First-principles data

Within DFT (r2SCAN), GaPtMgCaO6 in R3 is found to have a formation enthalpy of -1.9 eV/atom. ordered Ga0.75Al0.25N in P-43m (+1.6% biaxial strain in the (001) plane) was studied in DFT-PBEsol, where its average volume per atom equals 11 Å³ per atom. Within MS-B86bl, Sc3SiO in P4/mbm is found to have a formation enthalpy of -1.5 eV/atom. SnPb3Te4 in C2/m was studied in AM05, where its lowest optical-branch frequency at the BZ center (negative for an imaginary mode) equals 34.73 1/cm.